Computed values

Q: What does r2SCAN give for the V_Ta× defect in hexagonal perovskite Ba₅Ta₄O₁₅?
A: The change in net magnetic moment per vacancy is 1 Bohr magnetons.

Q: What does r2SCAN give for the V_Y× defect in Y₂Ir₃Al (R3̄m)?
A: The change in net magnetic moment per vacancy is 0.00 Bohr magnetons.

Task: estimate the r2SCAN result for the V_Se× defect in KPt₂Se₃ (P3̄m1).
Answer: change in net magnetic moment per vacancy 0.00 Bohr magnetons

Task: estimate the r²SCAN+rVV10 result for the V_O× defect in BaAg₂Mn(AsO₄)₂ (P3̄).
Answer: change in net magnetic moment per vacancy 0.00 Bohr magnetons